DFT results

BaCa [R-3m] was studied in DFT (PBEsol), where its E_f equals 0.04 eV atom⁻¹.

Cl4 In1 Mo1 O1 [C2, no. 5] was studied in rVV10, where its E_f equals -1.34 eV atom⁻¹.

Fe1 Na1 O6 Pb2 [R3, no. 146] was studied in r2SCAN meta-GGA, where its E_f equals -1.26 eV atom⁻¹.

Ni6Ga4AlTl [I4/mmm] was studied in MACE-MPA-0 (machine-learned potential), where its E_f equals -0.26 eV atom⁻¹.